{"formula": "cubic Nb", "sg": "Im-3m, No. 229", "case": "sodium diffusion by exchange with a vacancy, replacing niobium, with a niobium-site vacancy as its partner", "xc": "r²SCAN", "Bader charge of Na (in the lowest state) [e]": 0.70, "magnetic moment of Na (in the lowest state) [μB]": 0, "relaxation volume (in the lowest state) [Å³]": -3.1, "shortest Na-Nb distance (in the lowest state) [Å]": 2.91}
{"formula": "hexagonal ZrB2", "sg": "P6/mmm, No. 191", "case": "sodium replacing zirconium", "xc": "r²SCAN", "Bader charge of Na [e]": 0.79, "magnetic moment of Na [μB]": 0, "relaxation volume [Å³]": 0.3, "shortest Na-B distance [Å]": 2.55, "shortest Na-Zr distance [Å]": 3.15}